First-principles data

rhombohedral BiBa$_2$I (R$\bar{3}$m, no. 166) by PET-OMAD-S (machine-learned potential) => shear modulus (Hill average) 10.95 GPa, Young's modulus (Hill average) 27.60 GPa, elastic constant C11 37.99 GPa, elastic constant C12 12.90 GPa, elastic constant C13 13.12 GPa, elastic constant C33 23.26 GPa
trigonal Sc$_2$O$_2$Se (P$\bar{3}$m1, no. 164) by MACE-MPA-0 (machine-learned potential) => shear modulus (Hill average) 72.79 GPa, Young's modulus (Hill average) 182.8 GPa, elastic constant C11 220.1 GPa, elastic constant C12 84.54 GPa, elastic constant C13 75.44 GPa, elastic constant C33 210.4 GPa
cubic RhTiLiGe (F$\bar{4}$3m, no. 216) by PBEsol => shear modulus (Hill average) 77.49 GPa, Young's modulus (Hill average) 199.5 GPa, elastic constant C11 211.5 GPa, elastic constant C12 128.3 GPa, elastic constant C44 117.5 GPa
monoclinic CdCa$_3$BaTe$_5$ (Cm, no. 8) by PET-OMAD-S+D3(BJ) (machine-learned potential) => shear modulus (Hill average) 23.30 GPa, Young's modulus (Hill average) 59.18 GPa, Poisson's ratio (Hill average) 0.270, longitudinal speed of sound in a polycrystal 3.689 km/s, transverse speed of sound in a polycrystal 2.070 km/s, elastic Debye temperature 218.8 K